GGA-PBEsol run on Ag4Au5Cu (P2/m) finished: bulk modulus = 150 GPa
PET-OMat-S (machine-learned potential) run on ZrScTi2Ni8Zn4 (I4/mmm) finished: bulk modulus = 144 GPa
r²SCAN run on Cd2HfZrN4 (P2/m), on the lattice of Mg2HfZrN4 finished: bulk modulus = 315 GPa
PET-MAD-S 1.6 (machine-learned potential) run on TiNb2Mo3 (Cmmm) finished: bulk modulus = 149 GPa
SevenNet-0 (machine-learned potential) run on La2MnFe3As4 (P-4m2) (remark: not the ground state) finished: bulk modulus = 85 GPa
PET-MAD-S 1.6 (machine-learned potential) run on Li3Sn (Fm-3m) finished: bulk modulus = 30 GPa
r²SCAN run on Ni8Cd (I4/mmm) finished: bulk modulus = 186 GPa
SOGGA11 run on CdHg5SSe5 (P3m1) finished: bulk modulus = 35 GPa
MACE-MPA-0 (machine-learned potential) run on Sc3Ni2Ag (P4/mmm) finished: bulk modulus = 94 GPa
MACE-MPA-0 (machine-learned potential) run on Mo2CrMn (Fm-3m) finished: bulk modulus = 262 GPa
r²SCAN run on SrMnSeO6 (P312) finished: bulk modulus = 120 GPa
SevenNet-l3i5 (machine-learned potential) run on RuNi2Al3 (P4/mmm) finished: bulk modulus = 152 GPa